Formula & Space group & Case & Method & Remark & Result \\
\hline
zirconium tetrachloride (ZrCl$_{4}$) & P2/c & - & LDA & doubtful & hole eff. mass (directional harmonic avg.) 1.353 m0 \\
LaMnZn$_{2}$ & P4/mmm & on the lattice of LaMnAu2 & LDA (VWN) & - & mean density of states in a window of roughly ±0.2 eV centred on E$_{F}$ 0.859 states/eV per atom; average band velocity magnitude at E$_{F}$ 3.197 10⁵ m/s; spin polarization near the Fermi level -21.51 %; highest spin magnetic moment among all atomic sites 3.409 μ_B \\
HfZr$_{2}$O$_{6}$ & Immm & at 2.5 GPa & LDA & - & length of lattice vector a 3.537 Å; b lattice parameter 5.003 Å; unit-cell parameter c 10.61 Å; mass density 8.081 g/cm^3; ⟨d$_{NN}$⟩ 2.158 Å; smallest first-neighbour distance of hafnium 2.153 Å \\
elpasolite cesium silver indium chloride & - & at 0.5 GPa & PBE0@PBE & - & calculated minimum direct band gap 3.126 eV \\